Computed values

Cd2Al8As7PS2 (space group Pm) | MS0 (remark: doubtful: it includes the strain energy of another functional's geometry) | energy of mixing ΔE_mix (reference states: CdAl4P4S and CdAl4As4S, both in space group R3m) 1.592 meV atom⁻¹
CdAl4As2P2S (space group No. 6) | HSE06 hybrid DFT (remark: doubtful: it includes the strain energy of another functional's geometry) | energy of mixing ΔE_mix (reference states: CdAl4P4S and CdAl4As4S, both in space group R3m) 4.726 meV atom⁻¹